Crystal, Space group, Case, Functional, Remark, Result, observed
ordered LiTa0.5Nb0.5O3, "R3, rhombohedral", -, DFT (r2SCAN), -, bulk modulus 125 GPa, -
EuNaSiO4, "Pnma, orthorhombic", recoil-free γ-ray resonance absorption by europium-151, DFT (r2SCAN), -, isomer shift against EuF3 (Eu) 1.9 mm/s, -
Pd2Mg3Y, "Immm, orthorhombic", -, DFT (r2SCAN), -, colour CIELAB (L*) 86; colour CIELAB (a*) -4; colour CIELAB (b*) 8; colour CIELAB (C*) 9, -
Cu2LaSi2, "I4/mmm, tetragonal", -, DFT (r2SCAN), -, volume 17.0 Å³/atom, -
BiY3S2, "P-3m1, trigonal", -, DFT (r2SCAN), -, volume 24.2 Å³/atom, -
Ag2La2Sr, "Cmcm, orthorhombic", -, DFT (r2SCAN), -, mean Bader basin volume (Sr) 22.1 Å³; mean Bader basin volume (La) 31.2 Å³; mean Bader basin volume (Ag) 34.3 Å³, -
Ti4TbCa3O12, "Pm, monoclinic", -, r²SCAN+U, 4f levels left out, net moment without 4f moments 1 μB per formula unit; magnetisation without 4f moments 0.052 T; spin polarisation at Fermi level percent without 4f moments 99, -
BiCuPd2, "Fm-3m, cubic", -, DFT (r2SCAN), -, "electrons per atom (filled shells, Bi 6p) 3.3; band centre from the Fermi level (filled shells, Bi 6p) -4.19 eV", -
SnBi2S4, "Pnma, orthorhombic", -, hybrid DFT (HSE06), -, theoretical least direct gap 1.13 eV; theoretical band gap with spin-orbit coupling 0.68 eV; theoretical least direct gap with spin-orbit coupling 0.75 eV, SnBi2S4 (hexagonal): band gap = 0.54 eV
EuIBr, Pnma, -, r²SCAN+rVV10 shifted to the HSE06 gap, -, refractive index at 589 nm (along a) 2.07; refractive index at 589 nm (along b) 2.09; refractive index at 589 nm (along c) 2.07, -
RhFeZnO4, "Imma, orthorhombic", -, r²SCAN+U shifted to the HSE06 gap, -, theoretical onset above band gap 0.28 eV; onset of direct absorption at 10 per μm 3.07 eV; direct absorption at 589 nm 0.00 per μm; efficiency of an ideal solar cell 0.5 μm thick by direct absorption 11.9 %, -
Ga6Zn2Cu, "R3, rhombohedral", -, DFT (r2SCAN), -, interband ε2 (3 eV) 7.8; interband ε2 (5 eV) 2.6, -
VYbLi2F8, "I-4, tetragonal", -, r²SCAN+U shifted to the HSE06 gap, -, refractive index at long wavelengths 1.52; electronic permittivity 2.31; refractive index at 589 nm 1.53; birefringence at long wavelengths 0.027; birefringence at 589 nm 0.032; Abbe number 52, -
LaAuO2, P63/mmc, -, DFT (r2SCAN), -, electron mass (in the ab plane) 0.40 m_e; electron mass (along c) 1.2 m_e, -
ThPb3Na2Te6, "C2/m, monoclinic", -, r²SCAN+rVV10, -, quadrupole coupling size (Th) 445 MHz; highest NQR line (Th) 128 MHz, -
CdAg2Br2Cl2, "Pmn21, orthorhombic", -, r²SCAN+rVV10, -, quadrupole coupling size (Cl) 17.2 MHz; highest NQR line (Cl) 8.96 MHz, -
Al2IrNiCo2Fe2, "P-4m2, tetragonal", -, DFT (r2SCAN), -, field gradient Vzz (Al) 1.01 ×10²¹ V/m²; field gradient's asymmetry (Al) 0.74; quadrupole coupling size (Al) 3.58 MHz; highest NQR line (Al) 0.989 MHz, -
YAcB2O6, "C2/c, monoclinic", -, r²SCAN shifted to the HSE06 gap, -, onset of direct absorption at 1 per μm 7.16 eV; theoretical onset above band gap 0.69 eV; onset of direct absorption at 10 per μm 7.76 eV; direct absorption at 589 nm 0.00 per μm; efficiency of an ideal solar cell 0.5 μm thick by direct absorption 0.0 %, -
Al2AuMg, "Cmcm, orthorhombic", -, DFT (r2SCAN), -, unscreened plasma energy of free electrons 6.03 eV; least unscreened plasma energy over polarisations 4.68 eV; sunlight absorbed by an opaque piece 36 %; daylight through a 10 nm film 15 %; mean interband ε2 from 800 to 2500 nm 24, -
Pd3Ca2Ge4Si, "P-4m2, tetragonal", -, DFT (r2SCAN), -, states at the Fermi level 0.36 per eV per atom, -
thallium cobalt trichloride (TlCoCl3), "Pbca, orthorhombic", -, r²SCAN+U, -, net magnetic moment 0.00 μB/atom, -
Ni5La9O19, "Fmm2, orthorhombic", -, r²SCAN+U shifted to the HSE06 gap, -, refractive index at 589 nm (along a) 2.70; refractive index at 589 nm (along b) 2.78; refractive index at 589 nm (along c) 2.18, -
Ga3PTe3, "Cm, monoclinic", -, r²SCAN+rVV10, -, field gradient Vzz (P) -0.99 ×10²¹ V/m²; field gradient's asymmetry (P) 0.36, -
Cu4Pd15Sc, "P4/mmm, tetragonal", -, DFT (r2SCAN), -, width of hyperbolic range 0.00 eV; mean interband ε2 from 800 to 2500 nm 46, -